Calculated properties

[SevenNet-0 (machine-learned potential)] Fe5Pt5Pd2 in C2/m, (100) surface, 12.1-Å-thick slab: surface formation energy = 1.62 J m-2
[hybrid DFT (HSE06)] Ta3Mn in P4/mmm, (110) surface, 6.6-Å-thick slab (remark: doubtful: it includes the strain energy of another functional's geometry): surface formation energy = 3.25 J m-2
[DFT (r2SCAN)] SrZnGa2 in Cmcm, (001) surface, 13.4-Å-thick slab: surface formation energy = 0.41 J m-2
[DFT (r2SCAN)] Fe4Pd4Ni5 in I4/m, (100) surface, 4.7 Å film (remark: doubtful: it includes the strain energy of another functional's geometry): surface formation energy = 2.05 J m-2
[AM05] Ta2Mo3 in R-3m, (0001) surface, 13.9 Å film (remark: doubtful: it includes the strain energy of another functional's geometry): surface formation energy = 3.81 J m-2
[DFT (PBEsol)] Mg8Pt2Ni in C2/m, (110) surface, 4.3 Å film: surface formation energy = 1.03 J m-2
[hybrid DFT (HSE06)] Hf2NiC in Cmcm, (110) surface, 13.1-Å-thick slab (remark: doubtful: it includes the strain energy of another functional's geometry): surface formation energy = 2.71 J m-2
[DFT (r2SCAN)] Zr2Ti3Ge4 in P21/c, (010) surface, 13.8-Å-thick slab: surface formation energy = 2.17 J m-2
[r2SCAN+D3(BJ)-ATM] MoPd4 in R-3m, (10-11) surface, 7.1-Å-thick slab: surface formation energy = 2.25 J m-2
[hybrid DFT (HSE06)] BaZn2Sb2 in P-3m1, (11-20) surface, 6.8-Å-thick slab (remark: doubtful: it includes the strain energy of another functional's geometry): surface formation energy = 0.41 J m-2
[hybrid DFT (HSE06)] MgIrRhAl in F-43m, (110) surface, 4.3-Å-thick slab (remark: doubtful: it includes the strain energy of another functional's geometry): surface formation energy = 2.12 J m-2
[WC] TiNi2Si2 in P4/nmm, (100) surface, 7.1 Å film (remark: doubtful: it includes the strain energy of another functional's geometry): surface formation energy = 2.15 J m-2
[DFT (r2SCAN)] Sc4Pd2AuIn in R-3m, (11-20) surface, 9.5-Å-thick slab: surface formation energy = 1.16 J m-2
[PET-OMat-S (machine-learned potential)] IrNi4 in I4/m, (110) surface, 11.9-Å-thick slab: surface formation energy = 2.37 J m-2
[DFT (r2SCAN)] Fe2Rh3Cu in P-3m1, (10-10) surface, 3.6-Å-thick slab: surface formation energy = 2.36 J m-2
[HISS] RuAsSe in P21/c, (001) surface, 14.1-Å-thick slab (remark: doubtful: it includes the strain energy of another functional's geometry): surface formation energy = 1.18 J m-2
[r2SCAN+rVV10] SrCo2Sb2 in I4/mmm, (101) surface, 4.0 Å film: surface formation energy = 0.84 J m-2
[hybrid DFT (HSE06)] Bi3SbTe6 in P21/m, (010) surface, 8.6-Å-thick slab (remark: doubtful: it includes the strain energy of another functional's geometry): surface formation energy = 0.18 J m-2
[DFT (PBEsol)] SrPdSb in P63/mmc, (11-20) surface, 9.0 Å film: surface formation energy = 0.96 J m-2
[optPBE-vdW] ScTi4In5 in P4/mmm, (101) surface, 11.9-Å-thick slab (remark: doubtful: it includes the strain energy of another functional's geometry): surface formation energy = 1.41 J m-2
[r2SCAN+D3(BJ)-ATM] Zr2O in P42/mnm, (001) surface, 9.8-Å-thick slab: surface formation energy = 2.08 J m-2
[DFT (LDA)] IrNi5 in Amm2, (010) surface, 3.8-Å-thick slab (remark: doubtful: it includes the strain energy of another functional's geometry): surface formation energy = 3.43 J m-2
[hybrid DFT (HSE06)] ScIn4N5 in Cm, (010) surface, 5.3-Å-thick slab: surface formation energy = 1.55 J m-2
[DFT (PBEsol)] IrRh in Pmmn, (110) surface, 6.6-Å-thick slab: surface formation energy = 2.59 J m-2